Calculated properties

According to MACE-MPA-0 (machine-learned potential), In3Au2SbP4 [Cm] (remark: doubtful: the cell and its end members may not have kept one structure) has a mixing energy relative to In3Au2Sb5 and In3Au2P5 in the C2/m structure of 5.526 meV per atom.
At the TM level, In3Au2Sb2P3 [Cm] (remark: doubtful: it includes the strain energy of another functional's geometry) shows a mixing energy relative to In3Au2Sb5 and In3Au2P5 in the C2/m structure of 10.44 meV per atom.
According to r²SCAN, Au2In3Sb3P2 [C2/m] (remark: doubtful: the cell and its end members may not have kept one structure) has a mixing energy relative to In3Au2Sb5 and In3Au2P5 in the C2/m structure of 2.363 meV per atom.